Computed values

At the r²SCAN+rVV10 level, a free-standing (0001) film of 8 cation layers cut from α (corundum, R-3c) Al2O3 (indexed on a 4.8 × 4.8 × 13.0 Å cell, in-plane lattice relaxed, with areas as cut, bare) (remark: not checked against measurements; the k-mesh can miss a band edge) shows a bulk-referenced electron affinity (average of the two surfaces) of -0.21 eV.
According to r²SCAN+rVV10, an isolated slab with 6 metal-atom layers built from bulk P42/nmc ZrO$_2$ in the (110) orientation (orientation given for a 3.6 × 3.6 × 5.2 Å bulk cell, top and bottom each with 2 × (O exchanged for 2 F) per 26 Å²) (remark: not checked against measurements; it may have no barrier to the lower form; only metastable; the k-mesh can miss a band edge) has an EA (bulk band edge, higher-vacuum-level surface) of 3.73 eV and an electron affinity (EA) based on the bulk conduction band edge, on the side where the vacuum level is lower of 3.61 eV.
At the r²SCAN+rVV10 level, an unsupported (011) nanosheet comprising 8 cationic layers of orthorhombic Pca21-Hf$_{0.5}$Zr$_{0.5}$O$_2$ (spontaneous polarization along c, Hf/Zr/Hf/Zr plane sequence, top and bottom surfaces each with 1 NH$_3$ added per 37 Å²) (remark: not checked against measurements; it may have no barrier to the lower form; sensitive to the arrangement of H; only metastable; the k-mesh can miss a band edge) shows an electron affinity from the bulk CBM at the positive polar surface of 0.97 eV and a bulk-referenced electron affinity (negative polarization face) of 3.04 eV.
According to HSE06 on r²SCAN+rVV10 geometries, a free-standing (110) film of 6 cation layers cut from tetragonal (P42/nmc) HfO2 (indexed on a 3.6 × 3.6 × 5.2 Å cell, at +3% biaxial strain, bare, held to its symmetry) (remark: not checked against measurements; keeps its phase only while its symmetry is held; the k-mesh can miss a band edge) has a bulk-referenced electron affinity (average of the two surfaces) of 2.55 eV.
At the one-shot HSE06 on r²SCAN+rVV10 orbitals and geometries level, an isolated MgO(100) slab of 8 cation planes built from the B1 (Fm-3m) phase (2×2 lateral supercell (A = 35 Å²), top and bottom surfaces each carrying 1 NH$_3$) (remark: not checked against measurements; sensitive to the arrangement of H; the k-mesh can miss a band edge) shows a bulk-referenced electron affinity (average of the two surfaces) of -1.86 eV.
At the one-shot HSE06 on r²SCAN+rVV10 orbitals and geometries level, anatase TiO$_2$ (112) (bulk I41/amd, free-standing slab, 6 cation layers) (pristine surfaces, ε$_{biaxial}$ = -2%) (remark: not checked against measurements; one-shot gaps come out too wide in this compound; the k-mesh can miss a band edge) shows a bulk-referenced electron affinity (average of the two surfaces) of 4.81 eV.
At the HSE06 on r²SCAN+rVV10 geometries level, a free-standing (11-20) film of 8 cation layers cut from hexagonal (P-3m1) La2O3 (indexing cell: 3.9 × 3.9 × 6.1 Å, adsorbates: none) (remark: not checked against measurements; the k-mesh can miss a band edge) shows a bulk-referenced electron affinity (average of the two surfaces) of -0.41 eV.
According to HSE06 on r²SCAN+rVV10 geometries, an isolated AlN(10$\bar{1}$0) slab of 6 cation planes built from the P6_3mc wurtzite phase (pristine surfaces, ε$_{biaxial}$ = -2%) (remark: not checked against measurements; the k-mesh can miss a band edge) has a bulk-referenced electron affinity (average of the two surfaces) of 0.80 eV.